Relaxed structures from a DFT study of these cases:
- the Ti-O pair (Ti on Al's site and O off-centre on a vacant Ni site) in NiAl (Pm-3m); CsCl type structure, 108-site supercell
- Ti on Al's site in NiAl (Pm-3m); CsCl type structure, 108-site supercell
- O off-centre on a vacant Ni site in NiAl (Pm-3m); CsCl type structure, 108-site supercell

They can include metastable forms, forms that only their symmetry keeps from distorting, and reference structures, such as a clean host or a free molecule. Many lattices were held, and may come from another functional. Learned potentials proposed many of the starting structures, and made any amorphous part.

A supercell with Ti in place of Al and O in place of Ni (53 Al, 53 Ni, 1 O and 1 Ti atoms), relaxed in r2SCAN:
108
Lattice="8.5863 0 8.5863 0 8.5863 8.5863 -8.5863 0 8.5863" pbc="T T T"
Ni -0.018 0.001 2.873
Al -1.428 1.444 4.288
Al 1.434 1.43 4.297
Ni 2.868 0.006 5.706
Ni 0.004 2.87 5.72
Ti -4.363 1.361 7.106
Al 1.431 1.425 7.148
Al 4.288 1.426 7.15
Al -1.43 4.295 7.147
Al -1.424 1.435 7.156
Al 1.426 4.285 7.161
Ni 2.866 0.004 8.602
Ni 5.728 0.001 8.58
Ni -2.871 2.853 8.568
Ni 0.001 2.861 8.582
Ni 2.864 2.866 8.58
Ni 0.006 5.73 8.573
Al -1.43 1.426 10.011
Al 1.43 1.435 10.009
Al 4.298 1.436 10.015
Al 7.151 1.429 10.017
Al -7.186 1.459 10.047
Al -4.268 1.456 10.04
Al -4.298 4.294 10.011
Al -1.431 4.293 10.011
Al 1.429 4.289 10.014
Al 4.291 4.288 10.017
Al -1.435 7.153 10.014
Al 1.394 7.118 10.052
Ni 0 2.856 11.441
Ni 5.733 2.871 11.439
Ni -2.869 5.725 11.441
Ni 2.859 8.583 11.444
Ni 0.015 0.004 11.462
Ni -5.729 2.882 11.46
Ni -2.858 2.866 11.452
Ni 2.854 2.86 11.451
Ni 8.582 2.869 11.455
Ni -5.721 5.739 11.462
Ni -0.01 5.714 11.454
Ni 2.863 5.706 11.459
Ni 5.731 5.72 11.455
Ni -2.865 8.578 11.451
Al -4.295 1.429 12.876
Al -1.438 1.441 12.869
Al 1.458 1.409 12.893
Al 4.285 1.422 12.862
Al -7.164 4.293 12.872
Al -4.283 4.287 12.869
Al -1.435 4.289 12.88
Al 1.414 4.301 12.866
Al 4.306 4.296 12.874
Al 7.164 4.302 12.883
Al -1.424 7.138 12.866
Al -4.315 7.182 12.893
Al 1.432 7.156 12.883
Al 4.293 7.158 12.884
Ni -2.841 0.001 14.313
Ni -0.074 0.003 14.305
Ni 0.014 2.844 14.297
Ni 5.712 2.849 14.305
Ni -5.723 2.883 14.313
Ni -2.863 2.861 14.311
Ni 2.854 2.928 14.297
Ni -5.722 5.65 14.305
Ni -2.88 5.738 14.297
Ni -0.004 5.72 14.308
Ni 2.858 5.706 14.304
Ni 5.732 5.728 14.307
Ni -8.554 5.757 14.311
Ni -2.796 8.578 14.297
Ni -0.019 8.582 14.304
O -5.753 8.557 15.517
Al -1.44 1.439 15.747
Al 1.425 1.403 15.705
Al -4.285 4.284 15.747
Al -1.432 4.292 15.732
Al 1.425 4.303 15.743
Al 4.297 4.301 15.743
Al -4.321 7.149 15.705
Al -1.421 7.149 15.743
Al -7.124 7.187 15.703
Al 1.439 7.163 15.732
Al 4.287 7.155 15.734
Al 7.147 7.15 15.747
Ni -2.862 2.862 17.167
Ni 0 2.864 17.169
Ni 2.843 2.862 17.157
Ni -5.728 5.722 17.159
Ni -2.861 5.725 17.169
Ni 0.001 5.725 17.165
Ni 2.859 5.727 17.169
Ni 5.723 5.725 17.169
Ni -2.863 8.567 17.157
Ni 0.002 8.583 17.169
Ni -5.737 8.574 17.471
Al -1.428 4.297 18.599
Al 1.43 4.305 18.607
Al -4.265 7.124 18.633
Al -1.419 7.155 18.607
Al 1.429 7.154 18.597
Al 4.297 7.154 18.596
Ni 0.006 5.73 20.033
Ni -2.842 8.581 20.046
Ni 2.86 8.584 20.01
Al -1.431 7.146 21.458
Al 1.453 7.177 21.476
Ni -0.003 8.583 25.746

A supercell with Ti in place of Al and O in place of Ni (53 Al, 53 Ni, 1 O and 1 Ti atoms), relaxed in r2SCAN:
108
Lattice="8.5863 0 8.5863 0 8.5863 8.5863 -8.5863 0 8.5863" pbc="T T T"
Ni 0.003 0 2.854
Al -1.427 1.435 4.287
Al 1.436 1.422 4.3
Ni 2.885 0.001 5.726
Ni -2.863 2.862 5.723
Ni 0.008 2.87 5.718
Ti -4.321 1.392 7.116
Al 1.428 1.423 7.147
Al -1.414 1.429 7.154
Al 4.29 1.429 7.153
Al -1.429 4.29 7.155
Al 1.428 4.284 7.161
Ni -2.863 -0.001 8.586
Ni 2.862 0.003 8.599
Ni 5.712 0.005 8.597
Ni -2.873 2.844 8.568
Ni 0.005 2.861 8.585
Ni 2.866 2.857 8.582
Ni 5.716 2.866 8.59
Ni -2.867 5.718 8.595
Ni 0.018 5.736 8.57
Ni -5.727 0.005 8.657
Al -7.161 1.438 10.028
Al -4.291 1.439 10.033
Al -1.429 1.43 10.014
Al 1.428 1.436 10.008
Al 4.302 1.443 10.016
Al 7.156 1.429 10.019
Al -4.303 4.291 10.015
Al -1.421 4.292 10.016
Al 1.435 4.289 10.013
Al 4.286 4.291 10.015
Al 1.422 7.142 10.031
Al -1.43 7.151 10.016
Ni -2.867 2.87 11.442
Ni 5.74 2.873 11.438
Ni -2.86 5.723 11.447
Ni 0.003 5.72 11.445
Ni 2.865 5.719 11.444
Ni 5.717 5.72 11.444
Ni -2.866 8.575 11.443
Ni 0.027 0.005 11.459
Ni 0.018 2.846 11.46
Ni 2.855 2.844 11.464
Ni -8.58 2.86 11.451
Ni -5.73 2.871 11.455
Ni -5.72 5.761 11.486
Al -4.297 1.428 12.875
Al 1.49 1.388 12.93
Al 4.299 1.423 12.865
Al -1.457 1.46 12.852
Al -7.16 4.288 12.877
Al -4.285 4.286 12.869
Al -1.43 4.291 12.875
Al 1.422 4.306 12.867
Al 4.302 4.295 12.871
Al 7.166 4.3 12.877
Al -1.419 7.142 12.866
Al -4.3 7.186 12.91
Al 1.434 7.159 12.883
Al 4.29 7.158 12.882
Ni -2.852 0.004 14.315
Ni -0.284 0.003 14.314
O 1.698 -0.001 14.31
Ni -5.724 2.875 14.314
Ni -2.874 2.873 14.316
Ni 0.014 2.865 14.301
Ni 2.859 2.933 14.315
Ni -5.72 5.646 14.309
Ni -8.559 5.735 14.316
Ni -2.866 5.719 14.299
Ni 0.003 5.716 14.31
Ni 2.856 5.708 14.303
Ni 5.723 5.716 14.305
Ni -2.842 8.579 14.304
Ni -0.025 8.578 14.302
Al 1.426 1.404 15.714
Al -1.43 4.294 15.739
Al 1.426 4.304 15.749
Al 4.295 4.309 15.75
Al -4.287 7.141 15.733
Al -1.427 7.149 15.745
Al -7.097 7.206 15.699
Al 1.436 7.162 15.733
Al 4.29 7.151 15.738
Al -1.454 1.462 15.773
Al -4.284 4.292 15.754
Al 7.129 7.128 15.77
Ni 2.851 2.842 17.153
Ni 0.002 2.867 17.177
Ni -5.731 5.74 17.154
Ni -2.847 5.714 17.183
Ni 0.007 5.726 17.17
Ni 2.856 5.731 17.182
Ni -8.573 8.577 17.175
Ni 0.008 8.581 17.181
Al -1.419 4.298 18.608
Al 1.436 4.304 18.614
Al -4.285 7.147 18.606
Al 4.302 7.145 18.597
Al -1.421 7.153 18.61
Al 1.427 7.153 18.598
Ni 0.018 5.739 20.049
Ni -5.731 8.579 20.019
Ni -2.864 8.581 20.027
Ni 2.867 8.584 19.957
Al -1.452 7.13 21.441
Al 1.474 7.198 21.508

A supercell with Ti in place of Al and O in place of Ni (53 Al, 53 Ni, 1 O and 1 Ti atoms), relaxed in r2SCAN:
108
Lattice="8.5863 0 8.5863 0 8.5863 8.5863 -8.5863 0 8.5863" pbc="T T T"
Al -1.432 1.434 4.296
Al 1.431 1.431 4.297
Ni 0.005 2.867 5.698
Al -1.426 4.288 7.15
Al 1.426 4.286 7.15
Ti -4.308 1.437 7.157
Al -1.413 1.438 7.15
Al 1.419 1.436 7.151
Al 4.283 1.425 7.159
Ni 2.865 0.003 8.579
Ni 5.73 0.014 8.568
Ni -2.859 2.865 8.585
Ni 0.003 2.867 8.616
Ni 2.865 2.859 8.58
Ni -2.856 5.732 8.586
Ni 0 5.731 8.579
Ni 2.854 5.716 8.586
Al -7.124 1.402 10.046
Al -4.29 1.434 10.034
Al -1.438 1.426 10.012
Al 1.436 1.427 10.01
Al 4.291 1.435 10.018
Al 7.126 1.403 10.042
Al -4.288 4.289 10.014
Al -1.431 4.302 10.018
Al 1.432 4.297 10.012
Al 4.291 4.289 10.01
Al 1.421 7.145 10.022
Al -1.43 7.153 10.016
Ni -0.002 2.859 11.428
Ni 5.716 2.871 11.448
Ni -2.864 5.723 11.443
Ni 2.864 5.724 11.439
Ni -2.864 8.575 11.447
Ni 0.001 0.011 11.462
Ni -5.713 2.87 11.465
Ni -2.847 2.867 11.473
Ni 2.847 2.871 11.456
Ni -5.712 5.732 11.456
Ni -0.003 5.713 11.464
Ni 5.717 5.73 11.452
Ni -0.001 8.572 11.458
Ni 2.862 8.57 11.46
Al -4.298 1.417 12.869
Al -1.412 1.448 12.887
Al 4.299 1.421 12.854
Al 1.415 1.451 12.88
Al -7.157 4.293 12.883
Al -4.295 4.301 12.876
Al -1.41 4.271 12.888
Al 1.404 4.281 12.879
Al 4.3 4.308 12.871
Al 7.163 4.299 12.877
Al -4.29 7.157 12.891
Al -1.441 7.155 12.868
Al 1.44 7.159 12.872
Al 4.293 7.156 12.89
Ni -2.834 0.031 14.314
Ni 2.825 0.024 14.301
Ni -5.706 2.859 14.313
Ni -2.936 2.854 14.311
Ni 2.928 2.877 14.286
Ni 5.71 2.871 14.305
Ni -5.727 5.718 14.305
Ni -2.825 5.683 14.308
Ni 2.824 5.701 14.304
Ni 5.731 5.736 14.306
Ni -0.003 5.8 14.308
Ni -2.86 8.585 14.313
Ni 0.001 8.564 14.306
Ni 2.862 8.585 14.313
O 0.013 2.859 15.481
Al -1.384 1.47 15.7
Al 1.378 1.464 15.703
Al -1.385 4.246 15.7
Al -4.301 4.3 15.746
Al 1.392 4.253 15.698
Al 4.301 4.317 15.746
Al -7.148 7.148 15.746
Al -4.292 7.138 15.732
Al -1.439 7.164 15.747
Al 1.436 7.166 15.746
Al 4.292 7.152 15.733
Al 7.15 7.151 15.747
Ni -2.855 2.857 17.142
Ni 0.002 5.718 17.148
Ni -0.005 0.001 17.156
Ni 2.848 2.871 17.163
Ni -2.845 5.705 17.161
Ni 2.847 5.722 17.165
Ni -5.738 8.585 17.169
Ni -2.861 8.584 17.168
Ni 0.004 8.577 17.175
Ni 0 2.863 17.466
Al -1.457 4.322 18.628
Al 1.454 4.329 18.638
Al -4.291 7.153 18.593
Al -1.425 7.153 18.605
Al 1.429 7.159 18.602
Al 4.295 7.157 18.592
Ni 0.002 2.861 20.026
Ni 0 5.742 20.044
Ni -2.859 8.579 20.034
Ni 2.861 8.58 20.02
Al 1.439 7.146 21.452
Al -1.443 7.152 21.456
Ni 0.002 5.748 22.899
Ni -0.003 8.509 22.885
